Q: What does r2SCAN give for the H(i)–V(Al) pair in aluminium nitride (charge -1, C1 but nearly Cs symmetry, atom: the defect's H, with 1 N as neighbours)?
A: The maximum eigenvalue of the atom's 3×3 on-site Hessian block (all other atoms frozen) is 37.2 eV/Å², the intermediate principal value of the onsite force-constant tensor Φ_ii (all other atoms clamped) is 3.59 eV/Å², the on-site force constant along the softest direction (all other atoms fixed) is 3.00 eV/Å² and the harmonic zero-point energy difference (H minus D) is 89 meV.

Task: estimate the r2SCAN result for Mg on B's site next to N on B's site in h-BN (P63/mmc) (at the measured lattice, charge +1, C1 symmetry, atom: the defect's N, with 3 N as neighbours).
Answer: maximum eigenvalue of the atom's 3×3 on-site Hessian block (all other atoms frozen) 72.6 eV/Å², intermediate principal value of the onsite force-constant tensor Φ_ii (all other atoms clamped) 53.3 eV/Å² and on-site force constant along the softest direction (all other atoms fixed) 19.1 eV/Å²

Task: estimate the r2SCAN result for the H(i)–Ti(Hf) pair in monoclinic hafnium(IV) oxide (charge 0, C1 symmetry, atom: the defect's H, with 1 O and 1 Ti as neighbours).
Answer: maximum eigenvalue of the atom's 3×3 on-site Hessian block (all other atoms frozen) 39.0 eV/Å², intermediate principal value of the onsite force-constant tensor Φ_ii (all other atoms clamped) 3.11 eV/Å², on-site force constant along the softest direction (all other atoms fixed) 2.56 eV/Å² and harmonic zero-point energy difference (H minus D) 88 meV

Task: estimate the r2SCAN result for the point defect Be(Si) in 4H-carborundum (4H polytype, charge -1, Cs symmetry, atom: the defect's Be, with 4 C as neighbours).
Answer: maximum eigenvalue of the atom's 3×3 on-site Hessian block (all other atoms frozen) 12.2 eV/Å², intermediate principal value of the onsite force-constant tensor Φ_ii (all other atoms clamped) 11.7 eV/Å² and on-site force constant along the softest direction (all other atoms fixed) 5.61 eV/Å²

Task: estimate the r2SCAN result for the N(O)–Hf(Zr) pair in monoclinic zirconium(IV) oxide (charge +2, at a 3-fold site of O, C1 symmetry, atom: the defect's N, with 1 O, 1 Zr and 1 Hf as neighbours).
Answer: maximum eigenvalue of the atom's 3×3 on-site Hessian block (all other atoms frozen) 30.6 eV/Å², intermediate principal value of the onsite force-constant tensor Φ_ii (all other atoms clamped) 17.0 eV/Å² and on-site force constant along the softest direction (all other atoms fixed) 5.66 eV/Å²

Task: estimate the r2SCAN result for the Sc(Ga)–Li(Ga) pair in gallium mononitride (charge -2, Cs symmetry, atom: the defect's Li, with 4 N as neighbours).
Answer: maximum eigenvalue of the atom's 3×3 on-site Hessian block (all other atoms frozen) 6.17 eV/Å², intermediate principal value of the onsite force-constant tensor Φ_ii (all other atoms clamped) 6.06 eV/Å² and on-site force constant along the softest direction (all other atoms fixed) 5.27 eV/Å²

Task: estimate the r2SCAN result for the Na(Zn)–Ag(Zn) pair in zinc monoxide (charge 0, Cs symmetry, atom: the defect's Na, with 4 O as neighbours) (remark: a nearby empty level may soften the modes too much).
Answer: maximum eigenvalue of the atom's 3×3 on-site Hessian block (all other atoms frozen) 6.82 eV/Å², intermediate principal value of the onsite force-constant tensor Φ_ii (all other atoms clamped) 6.56 eV/Å² and on-site force constant along the softest direction (all other atoms fixed) 5.95 eV/Å²

Task: estimate the r2SCAN result for the Si(Al)–N(O) pair in theta-aluminum(III) oxide (charge 0, at a 4-fold site of O, Cs symmetry, atom: the defect's Si, with 1 N and 3 O as neighbours).
Answer: maximum eigenvalue of the atom's 3×3 on-site Hessian block (all other atoms frozen) 46.3 eV/Å², intermediate principal value of the onsite force-constant tensor Φ_ii (all other atoms clamped) 41.3 eV/Å² and on-site force constant along the softest direction (all other atoms fixed) 34.4 eV/Å²

Q: What does r2SCAN give for the H(i)–Zr(La) pair in hexagonal lanthanum sesquioxide (charge +2, C1 symmetry, atom: the defect's H, with 1 O, 1 Zr and 2 La as neighbours) (remark: the structure may be metastable in r2SCAN; further local modes may be missing)?
A: The maximum eigenvalue of the atom's 3×3 on-site Hessian block (all other atoms frozen) is 35.0 eV/Å², the intermediate principal value of the onsite force-constant tensor Φ_ii (all other atoms clamped) is 4.34 eV/Å², the on-site force constant along the softest direction (all other atoms fixed) is 2.94 eV/Å² and the harmonic zero-point energy difference (H minus D) is 89 meV.

Q: What does r2SCAN give for the Si(Ga)–N(As) pair in gallium monoarsenide (charge -1, Cs symmetry, atom: the defect's Si, with 1 N, 1 Ga and 2 As as neighbours)?
A: The maximum eigenvalue of the atom's 3×3 on-site Hessian block (all other atoms frozen) is 23.0 eV/Å², the intermediate principal value of the onsite force-constant tensor Φ_ii (all other atoms clamped) is 8.66 eV/Å² and the on-site force constant along the softest direction (all other atoms fixed) is 7.62 eV/Å².